DFT results

According to r²SCAN, an As dangling bond (backed by two Ga and one As) with O in place of the As near the interface of Al2O3 on As-terminated GaAs(001) (1.2 Å into the GaAs from interface 2, the lower As-terminated (001) face of GaAs against Al2O3) (remark: one site in one model; shallow levels aren't counted; the defect moves or rebonds away from this site) has a thermodynamically stable charge state for E_F at the GaAs valence band maximum of 1 e and a thermodynamically stable charge state at E_F = E_CBM in GaAs of -2 e.